Simulation summary

Crystal, Symmetry, Theory, Result
As2Ba3OZn, "P4/mmm, no. 123", HSE06, V/N 33.4 Å³/atom
BiIn2IrO8, "Cmmm, no. 65", HSE06, net magnetic moment μ 0.17 μB per atom